Computed values

At the PBEsol level, Al substituting for Cu at the metastable form of the coincidence interface of Al-terminated θ-CuAl2(001) with Ta-terminated WC-type TaN(0001) (one antisite atom per 1.08 nm², matched at 3:15 surface cells, rotated by 15°, TaN strained by 0.1% and -3.7%) (remark: the same calculation in r2SCAN missed its lab check; an idealized interface, with no sites tried inside the TaN; the clean interface may be only metastable; the fracture surfaces are metastable; a lower, rearranged form on a fracture surface isn't counted; may depend strongly on the coverage; the conductor would break within itself first) shows a change in work of separation per antisite atom from the Rice–Wang model, antisite on the TaN fracture surface, negative for embrittlement of -0.09 eV.

At the PBEsol level, Ni substituting for Si at the coincidence interface of Si-terminated NiSi2(111) with O-terminated α-quartz SiO2(0001) (one antisite atom per 0.88 nm², matched at 7:4 surface cells, rotated by 19.1°, SiO2 strained by 2.4% and 2.4%) (remark: the same calculation in r2SCAN missed its lab check; an idealized interface, with no sites tried inside the SiO2; the partner has distorted; a lower, rearranged form isn't counted; the conductor would break within itself first; the bare oxygen-rich face may have a lower form) shows a change in work of separation per antisite atom from the Rice–Wang model, antisite on the NiSi2 fracture surface, negative for embrittlement of -0.66 eV.